First-principles data

| Crystal | Case | Theory | Remark | Result |
|---|---|---|---|---|
| 4H-SiC:Te (P63mc, 1.56% of Si sites, [Te] = 7.6×10²⁰ cm⁻³) | dopants: neutral and periodic, site: hexagonal, neighbors: 4 C, lattice: undoped r2SCAN, site symmetry: 3m, SOC: off | DFT (r2SCAN) | not checked against measurements; another form is close in energy, and other methods may prefer it | E_V(doped) − E_V(undoped) with the host cores aligned -0.029 eV; spectral weight retained by the valence band edge 99 %; projection of the VBM state onto Te 0.5 %; CBM shift upon doping, with host-core alignment -0.020 eV; spectral weight retained by the conduction band edge 84 %; atom-projected weight of Te at the conduction band edge E_C 3.6 % |
| 2H-MoS2 (P63/mmc) with P on 2.08% of the S sites (7.7×10²⁰ cm⁻³) | bulk layered crystal, periodic array of neutral dopants, at the undoped r2SCAN+rVV10 lattice, no spin-orbit coupling | HSE06 on r²SCAN+rVV10 geometries | not checked against measurements | E_V(doped) − E_V(undoped) with the host cores aligned 0.174 eV; spectral weight retained by the valence band edge 93 %; projection of the VBM state onto P 4.0 %; CBM shift upon doping, with host-core alignment 0.025 eV; spectral weight retained by the conduction band edge 98 %; atom-projected weight of P at the conduction band edge E_C 0.1 % |
| In2O3:W (Ia-3, 6.25% of In sites, [W] = 1.9×10²¹ cm⁻³) | neutral dopant in a periodic supercell, site coordinated by 6 O, undoped r2SCAN lattice parameters, site symmetry 2, without SOC | LAK on r²SCAN geometries | not checked against measurements; another form is close in energy, and other methods may prefer it | E_V(doped) − E_V(undoped) with the host cores aligned -0.123 eV; spectral weight retained by the valence band edge 88 %; projection of the VBM state onto W 0.2 %; VBM exchange splitting ΔE_ex (minority − majority) 0.021 eV; CBM shift upon doping, with host-core alignment 0.047 eV; spectral weight retained by the conduction band edge 97 % |
| 3C-SiC (space group F-43m) doped with 3.0×10²¹ cm⁻³ Sb occupying 6.25% of the Si sites | periodic neutral impurities, r2SCAN lattice of the undoped host, spin-orbit coupling neglected | DFT (r2SCAN) | not checked against measurements | E_V(doped) − E_V(undoped) with the host cores aligned -0.122 eV; spectral weight retained by the valence band edge 97 %; projection of the VBM state onto Sb 3.1 %; CBM shift upon doping, with host-core alignment -0.153 eV; spectral weight retained by the conduction band edge 98 %; atom-projected weight of Sb at the conduction band edge E_C 14 % |
| 4H-SiC (space group P6₃mc) in which B replaces 2.78% of the Si atoms (1.3×10²¹ cm⁻³) | dopants: neutral and periodic, site: hexagonal, neighbors: 4 C, lattice: undoped r2SCAN, site symmetry: 3m, SOC: off | LAK on r²SCAN geometries | not checked against measurements; another form is close in energy, and other methods may prefer it | E_V(doped) − E_V(undoped) with the host cores aligned 0.164 eV; spectral weight retained by the valence band edge 93 %; projection of the VBM state onto B 1.8 %; CBM shift upon doping, with host-core alignment 0.111 eV; spectral weight retained by the conduction band edge 99 %; atom-projected weight of B at the conduction band edge E_C 0.3 % |
| SnO2 (P42/mnm) with Pb on 6.25% of the Sn sites (1.7×10²¹ cm⁻³) | periodic array of neutral dopants, at the undoped r2SCAN lattice, no spin-orbit coupling | HSE06 on r²SCAN geometries | not checked against measurements | E_V(doped) − E_V(undoped) with the host cores aligned -0.021 eV; spectral weight retained by the valence band edge 99 %; projection of the VBM state onto Pb 0.0 %; CBM shift upon doping, with host-core alignment -0.177 eV; spectral weight retained by the conduction band edge 96 %; atom-projected weight of Pb at the conduction band edge E_C 9.9 % |
| Si3Ge (P-4m2) containing 1.5×10²¹ B atoms/cm³ in place of 12.5% of the Ge atoms | ordered alloy, neutral dopants in a periodic supercell, undoped r2SCAN lattice parameters, without SOC | HSE06 on r²SCAN geometries | not checked against measurements | E_V(doped) − E_V(undoped) with the host cores aligned 0.157 eV; spectral weight retained by the valence band edge 98 %; projection of the VBM state onto B 3.7 %; CBM shift upon doping, with host-core alignment 0.129 eV; spectral weight retained by the conduction band edge 82 %; atom-projected weight of B at the conduction band edge E_C 0.9 % |
| diamond-structure Si (Fd-3m) in which Sb replaces 0.463% of the atoms (N_Sb = 2.3×10²⁰ cm⁻³) | periodic neutral impurities, r2SCAN lattice of the undoped host, spin-orbit coupling neglected | LAK on r²SCAN geometries | not checked against measurements | E_V(doped) − E_V(undoped) with the host cores aligned -0.013 eV; spectral weight retained by the valence band edge 100 %; projection of the VBM state onto Sb 0.7 %; CBM shift upon doping, with host-core alignment -0.025 eV; spectral weight retained by the conduction band edge 99 %; atom-projected weight of Sb at the conduction band edge E_C 2.0 % |
| β-Ga2O3 (C2/m) with Zr on 4.17% of the Ga sites (1.6×10²¹ cm⁻³) | periodic array of neutral dopants, site beside 6 O, at the undoped r2SCAN lattice, site symmetry m, no spin-orbit coupling | HSE06 on r²SCAN geometries | not checked against measurements | E_V(doped) − E_V(undoped) with the host cores aligned -0.068 eV; spectral weight retained by the valence band edge 94 %; projection of the VBM state onto Zr 0.0 %; CBM shift upon doping, with host-core alignment -0.091 eV; spectral weight retained by the conduction band edge 96 %; atom-projected weight of Zr at the conduction band edge E_C 0.9 % |
| Sc-substituted R3m InGaZnO4 (In-site fraction 6.25%, dopant density 7.7×10²⁰ cm⁻³) | crystalline, Ga and Zn in distinct layers, ordered neutral dopants, lattice constants fixed at pristine r2SCAN values, SOC neglected | LAK on r²SCAN geometries | not checked against measurements | E_V(doped) − E_V(undoped) with the host cores aligned -0.001 eV; spectral weight retained by the valence band edge 100 %; projection of the VBM state onto Sc 0.0 %; CBM shift upon doping, with host-core alignment 0.068 eV; spectral weight retained by the conduction band edge 99 %; atom-projected weight of Sc at the conduction band edge E_C 0.5 % |
| SnO2 (P42/mnm) with Zr on 6.25% of the Sn sites (1.7×10²¹ cm⁻³) | periodic array of neutral dopants, at the undoped r2SCAN lattice, no spin-orbit coupling | TASK on r²SCAN geometries | not checked against measurements | E_V(doped) − E_V(undoped) with the host cores aligned -0.007 eV; spectral weight retained by the valence band edge 100 %; projection of the VBM state onto Zr 0.0 %; CBM shift upon doping, with host-core alignment 0.278 eV; spectral weight retained by the conduction band edge 91 %; atom-projected weight of Zr at the conduction band edge E_C 0.8 % |
| diamond-structure Ge (Fd-3m) in which B replaces 1.56% of the atoms (N_B = 6.8×10²⁰ cm⁻³) | periodic dopants in the neutral charge state, undoped r2SCAN lattice vectors, spin-orbit effects omitted, bottom of the conduction band taken at L | TASK on r²SCAN geometries | not checked against measurements | E_V(doped) − E_V(undoped) with the host cores aligned 0.058 eV; spectral weight retained by the valence band edge 99 %; projection of the VBM state onto B 1.2 %; CBM shift upon doping, with host-core alignment 0.020 eV; spectral weight retained by the conduction band edge 98 %; atom-projected weight of B at the conduction band edge E_C 0.6 % |
| SnO2 (P42/mnm) at a substitutional Nb doping level of 5.7×10²⁰/cm³ (2.08% of Sn positions) | periodic neutral impurities, r2SCAN lattice of the undoped host, spin-orbit coupling neglected | LAK on r²SCAN geometries | not checked against measurements; dopant states pin the Fermi level, so the carrier count is an estimate | E_V(doped) − E_V(undoped) with the host cores aligned -0.018 eV; spectral weight retained by the valence band edge 99 %; projection of the VBM state onto Nb 0.0 %; CBM shift upon doping, with host-core alignment 0.047 eV; spectral weight retained by the conduction band edge 97 %; atom-projected weight of Nb at the conduction band edge E_C 0.6 % |
| molybdenum-doped β-Ga2O3 (C2/m) at a doping level of 6.3×10²⁰ cm⁻³ (1.67% of the gallium sites) | periodic neutral impurity centers, 6 O in the first coordination shell, pristine r2SCAN lattice vectors, non-SOC calculation | LAK on r²SCAN geometries | not checked against measurements | E_V(doped) − E_V(undoped) with the host cores aligned -0.013 eV; spectral weight retained by the valence band edge 99 %; projection of the VBM state onto Mo 0.0 %; VBM exchange splitting ΔE_ex (minority − majority) 0.008 eV; CBM shift upon doping, with host-core alignment 0.055 eV; spectral weight retained by the conduction band edge 98 % |
| crystalline InAs (F-43m) containing 6.25 Si_As impurities per hundred As sites (1.1×10²¹ cm⁻³) | periodically repeated neutral impurity, at the pure host's r2SCAN+rVV10 lattice constants, SOC not included | DFT (r2SCAN) | not checked against measurements | E_V(doped) − E_V(undoped) with the host cores aligned 0.157 eV; spectral weight retained by the valence band edge 95 %; projection of the VBM state onto Si 6.4 %; CBM shift upon doping, with host-core alignment 0.192 eV; spectral weight retained by the conduction band edge 98 %; atom-projected weight of Si at the conduction band edge E_C 2.5 % |
| InGaZnO4 (R3m) with Si on 6.25% of the Ga sites (7.7×10²⁰ cm⁻³) | crystal with Ga and Zn in separate layers, periodic array of neutral dopants, at the undoped r2SCAN lattice, no spin-orbit coupling | DFT (r2SCAN) | not checked against measurements | E_V(doped) − E_V(undoped) with the host cores aligned -0.038 eV; spectral weight retained by the valence band edge 96 %; projection of the VBM state onto Si 0.0 %; CBM shift upon doping, with host-core alignment -0.039 eV; spectral weight retained by the conduction band edge 99 %; atom-projected weight of Si at the conduction band edge E_C 0.7 % |
| cadmium-doped InAs (F-43m) with a dopant concentration of 6.6×10²⁰ atoms/cm³ (3.7% of the indium replaced) | periodically repeated neutral impurity, at the pure host's r2SCAN+rVV10 lattice constants, SOC not included | TASK on r²SCAN geometries | not checked against measurements | E_V(doped) − E_V(undoped) with the host cores aligned 0.092 eV; spectral weight retained by the valence band edge 96 %; projection of the VBM state onto Cd 2.7 %; CBM shift upon doping, with host-core alignment 0.078 eV; spectral weight retained by the conduction band edge 98 %; atom-projected weight of Cd at the conduction band edge E_C 1.2 % |
| sulfur-doped InP (F-43m) with a dopant concentration of 6.1×10²⁰ atoms/cm³ (3.12% of the phosphorus replaced) | periodically repeated neutral impurity, at the pure host's r2SCAN+rVV10 lattice constants, SOC not included | TASK on r²SCAN geometries | not checked against measurements | E_V(doped) − E_V(undoped) with the host cores aligned -0.067 eV; spectral weight retained by the valence band edge 98 %; projection of the VBM state onto S 1.1 %; CBM shift upon doping, with host-core alignment -0.138 eV; spectral weight retained by the conduction band edge 92 %; atom-projected weight of S at the conduction band edge E_C 2.8 % |
| Sb-doped In2O3 (Ia-3, 9.5×10²⁰ cm⁻³, 3.12% of In sites substituted) | neutral dopant in a periodic supercell, site coordinated by 6 O, undoped r2SCAN lattice parameters, site symmetry -3, without SOC | LAK on r²SCAN geometries | not checked against measurements; another form is close in energy, and other methods may prefer it | E_V(doped) − E_V(undoped) with the host cores aligned -0.061 eV; spectral weight retained by the valence band edge 93 %; projection of the VBM state onto Sb 0.1 %; CBM shift upon doping, with host-core alignment -0.209 eV; spectral weight retained by the conduction band edge 94 %; atom-projected weight of Sb at the conduction band edge E_C 5.1 % |
| InGaZnO4 (R3m) containing 3.1×10²¹ cm⁻³ of Sn_Ga defects (25% of Ga sites) | crystalline, Ga and Zn in distinct layers, ordered neutral dopants, lattice constants fixed at pristine r2SCAN values, SOC neglected | DFT (r2SCAN) | not checked against measurements | E_V(doped) − E_V(undoped) with the host cores aligned -0.080 eV; spectral weight retained by the valence band edge 96 %; projection of the VBM state onto Sn 0.2 %; CBM shift upon doping, with host-core alignment -0.382 eV; spectral weight retained by the conduction band edge 97 %; atom-projected weight of Sn at the conduction band edge E_C 9.4 % |
| Si3Ge (P-4m2) containing 1.5×10²¹ In atoms/cm³ in place of 12.5% of the Ge atoms | ordered alloy, neutral dopants in a periodic supercell, undoped r2SCAN lattice parameters, without SOC | TASK on r²SCAN geometries | not checked against measurements | E_V(doped) − E_V(undoped) with the host cores aligned 0.313 eV; spectral weight retained by the valence band edge 86 %; projection of the VBM state onto In 10 %; CBM shift upon doping, with host-core alignment 0.110 eV; spectral weight retained by the conduction band edge 96 %; atom-projected weight of In at the conduction band edge E_C 4.4 % |
| InP (F-43m) with Te on 3.12% of the P sites (6.1×10²⁰ cm⁻³) | periodic array of neutral dopants, at the undoped r2SCAN+rVV10 lattice, no spin-orbit coupling | LAK on r²SCAN geometries | not checked against measurements | E_V(doped) − E_V(undoped) with the host cores aligned -0.041 eV; spectral weight retained by the valence band edge 99 %; projection of the VBM state onto Te 2.8 %; CBM shift upon doping, with host-core alignment -0.032 eV; spectral weight retained by the conduction band edge 97 %; atom-projected weight of Te at the conduction band edge E_C 0.7 % |
| InGaZnO4 (R3m) containing 1.4×10²¹ cm⁻³ of W_In defects (11.1% of In sites) | crystal with separate Ga and Zn layers, neutral dopants in a periodic supercell, undoped r2SCAN lattice parameters, C_s site symmetry, without SOC | HSE06 on r²SCAN geometries | not checked against measurements; dopant states pin the Fermi level, so the carrier count is an estimate | E_V(doped) − E_V(undoped) with the host cores aligned -0.024 eV; spectral weight retained by the valence band edge 99 %; projection of the VBM state onto W 0.1 %; VBM exchange splitting ΔE_ex (minority − majority) 0.005 eV; CBM shift upon doping, with host-core alignment 0.012 eV; spectral weight retained by the conduction band edge 75 % |
| Si3Ge (P-4m2) containing 1.5×10²¹ Al atoms/cm³ in place of 4.17% of the Si atoms | ordered alloy, periodic array of neutral dopants, site beside 2 Si and 2 Ge, at the undoped r2SCAN lattice, site symmetry mm2, no spin-orbit coupling | LAK on r²SCAN geometries | not checked against measurements; another form is close in energy, and other methods may prefer it | E_V(doped) − E_V(undoped) with the host cores aligned 0.197 eV; spectral weight retained by the valence band edge 93 %; projection of the VBM state onto Al 4.3 %; CBM shift upon doping, with host-core alignment 0.097 eV; spectral weight retained by the conduction band edge 98 %; atom-projected weight of Al at the conduction band edge E_C 2.0 % |
| InGaZnO4 (R3m) containing 1.4×10²¹ cm⁻³ of Ta_In defects (11.1% of In sites) | crystalline, Ga and Zn in distinct layers, ordered neutral dopants, lattice constants fixed at pristine r2SCAN values, SOC neglected | LAK on r²SCAN geometries | not checked against measurements; its carriers are neither clearly free nor bound | E_V(doped) − E_V(undoped) with the host cores aligned 0.026 eV; spectral weight retained by the valence band edge 98 %; projection of the VBM state onto Ta 0.0 %; CBM shift upon doping, with host-core alignment -0.007 eV; spectral weight retained by the conduction band edge 98 %; atom-projected weight of Ta at the conduction band edge E_C 1.8 % |
| crystalline InAs (F-43m) containing 6.25 Ge_In impurities per hundred In sites (1.1×10²¹ cm⁻³) | periodically repeated neutral impurity, at the pure host's r2SCAN+rVV10 lattice constants, SOC not included | HSE06 on r²SCAN geometries | not checked against measurements | E_V(doped) − E_V(undoped) with the host cores aligned -0.060 eV; spectral weight retained by the valence band edge 98 %; projection of the VBM state onto Ge 0.8 %; CBM shift upon doping, with host-core alignment -0.295 eV; spectral weight retained by the conduction band edge 91 %; atom-projected weight of Ge at the conduction band edge E_C 5.9 % |
| SiGe (F-43m) with Al on 3.12% of the Si sites (7.3×10²⁰ cm⁻³) | ordered alloy, periodic array of neutral dopants, at the undoped r2SCAN lattice, no spin-orbit coupling | DFT (r2SCAN) | not checked against measurements | E_V(doped) − E_V(undoped) with the host cores aligned 0.098 eV; spectral weight retained by the valence band edge 97 %; projection of the VBM state onto Al 1.9 %; CBM shift upon doping, with host-core alignment 0.051 eV; spectral weight retained by the conduction band edge 99 %; atom-projected weight of Al at the conduction band edge E_C 0.7 % |
| 3C-SiC (F-43m) with Sb on 3.12% of the Si sites (1.5×10²¹ cm⁻³) | periodic array of neutral dopants, at the undoped r2SCAN lattice, no spin-orbit coupling | HSE06 on r²SCAN geometries | not checked against measurements | E_V(doped) − E_V(undoped) with the host cores aligned -0.064 eV; spectral weight retained by the valence band edge 99 %; projection of the VBM state onto Sb 1.6 %; CBM shift upon doping, with host-core alignment -0.125 eV; spectral weight retained by the conduction band edge 99 %; atom-projected weight of Sb at the conduction band edge E_C 8.1 % |
| cadmium-doped GaAs (F-43m) with a dopant concentration of 3.4×10²⁰ atoms/cm³ (1.56% of the gallium replaced) | periodic neutral impurities, r2SCAN lattice of the undoped host, spin-orbit coupling neglected | TASK on r²SCAN geometries | not checked against measurements | E_V(doped) − E_V(undoped) with the host cores aligned 0.080 eV; spectral weight retained by the valence band edge 91 %; projection of the VBM state onto Cd 2.5 %; CBM shift upon doping, with host-core alignment 0.027 eV; spectral weight retained by the conduction band edge 97 %; atom-projected weight of Cd at the conduction band edge E_C 0.1 % |
| As-doped Si3Ge (P-4m2, 2.08% of Si sites substituted, 7.5×10²⁰ cm⁻³) | ordered alloy, periodic array of neutral dopants, site beside 2 Si and 2 Ge, at the undoped r2SCAN lattice, site symmetry mm2, no spin-orbit coupling | TASK on r²SCAN geometries | not checked against measurements; another form is close in energy, and other methods may prefer it | E_V(doped) − E_V(undoped) with the host cores aligned -0.058 eV; spectral weight retained by the valence band edge 99 %; projection of the VBM state onto As 1.6 %; CBM shift upon doping, with host-core alignment -0.060 eV; spectral weight retained by the conduction band edge 99 %; atom-projected weight of As at the conduction band edge E_C 2.0 % |
| In-doped Si3Ge (P-4m2, 1.04% of Si sites substituted, 3.8×10²⁰ cm⁻³) | ordered alloy, periodic array of neutral dopants, site beside 2 Si and 2 Ge, at the undoped r2SCAN lattice, site symmetry mm2, no spin-orbit coupling | LAK on r²SCAN geometries | not checked against measurements; another form is close in energy, and other methods may prefer it | E_V(doped) − E_V(undoped) with the host cores aligned 0.145 eV; spectral weight retained by the valence band edge 79 %; projection of the VBM state onto In 6.9 %; CBM shift upon doping, with host-core alignment 0.020 eV; spectral weight retained by the conduction band edge 98 %; atom-projected weight of In at the conduction band edge E_C 0.5 % |
| heavily lanthanum-doped β-Ga2O3 (C2/m) with dopants occupying 4.17% of the gallium sites (1.6×10²¹ atoms/cm³) | dopants: neutral and periodic, site neighbors: 6 O, lattice: undoped r2SCAN, site symmetry: m, SOC: off | DFT (r2SCAN) | not checked against measurements | E_V(doped) − E_V(undoped) with the host cores aligned -0.010 eV; spectral weight retained by the valence band edge 83 %; projection of the VBM state onto La 0.6 %; CBM shift upon doping, with host-core alignment 0.170 eV; spectral weight retained by the conduction band edge 90 %; atom-projected weight of La at the conduction band edge E_C 0.5 % |